compound & space group & method & result \\
\hline
Al4Ga2P3Sb3 & P-4m2 & DFT (PBEsol) & Voigt–Reuss–Hill shear modulus 36.75 GPa; E_Hill 93.12 GPa; elastic stiffness constant C11 124.2 GPa; elastic stiffness constant C12 26.65 GPa \\
HgMg2Te3 & Cc & MACE-MPA-0 (machine-learned potential) & Voigt–Reuss–Hill shear modulus 13.17 GPa; E_Hill 34.96 GPa; ν_VRH 0.327 \\
Na4Y2ScInSe8 & C2/m & PET-OMat-S (machine-learned potential) & Voigt–Reuss–Hill shear modulus 22.61 GPa; E_Hill 56.67 GPa; max. Γ phonon freq. (computed cell) 233.9 1/cm; mixing enthalpy with respect to P2/m Na2YScSe4 and P2/m Na2YInSe4 4.400 meV atom⁻¹; ν_VRH 0.253; polycrystalline longitudinal sound velocity 3.957 km s⁻¹ \\
RuFeSr2O6 & Fm-3m & r2SCAN meta-GGA & Voigt–Reuss–Hill shear modulus 93.58 GPa; E_Hill 237.3 GPa; maximum spin magnetic moment on a single atom 3.978 Bohr magnetons; mixing enthalpy with respect to Pm-3m SrFeO3 and Pm-3m SrRuO3 -48.96 meV atom⁻¹; ν_VRH 0.268; polycrystalline longitudinal sound velocity 7.100 km s⁻¹ \\
Y3Cu2 & Cmmm & MACE-MPA-0 (machine-learned potential) & Voigt–Reuss–Hill shear modulus 20.73 GPa; E_Hill 54.37 GPa; ν_VRH 0.311; polycrystalline longitudinal sound velocity 3.744 km s⁻¹; speed of sound (shear waves, polycrystal) 1.959 km s⁻¹; Θ_D (elastic) 225.5 K \\
Hg3Zn2Se2Te3 & Cm & MACE-MPA-0 (machine-learned potential) & Voigt–Reuss–Hill shear modulus 15.51 GPa; E_Hill 41.13 GPa; max. Γ phonon freq. (computed cell) 185.1 1/cm; mixing enthalpy with respect to Imm2 Zn5Se2Te3 and Imm2 Hg5Se2Te3 11.03 meV atom⁻¹; ν_VRH 0.326; polycrystalline longitudinal sound velocity 2.987 km s⁻¹ \\
ZrHf3MgN5 & Cm & MACE-MPA-0 (machine-learned potential) & Voigt–Reuss–Hill shear modulus 135.1 GPa; E_Hill 339.3 GPa; max. Γ phonon freq. (computed cell) 463.2 1/cm; mixing enthalpy with respect to I4/m MgHf4N5 and I4/m MgZr4N5 -0.495 meV atom⁻¹; ν_VRH 0.256; polycrystalline longitudinal sound velocity 6.287 km s⁻¹ \\
MgBaAsH & P4/nmm & PET-OMat-S (machine-learned potential) & Voigt–Reuss–Hill shear modulus 24.30 GPa; E_Hill 59.69 GPa; elastic stiffness constant C11 85.61 GPa; elastic stiffness constant C12 15.25 GPa; elastic stiffness constant C13 24.38 GPa; elastic stiffness constant C33 42.83 GPa \\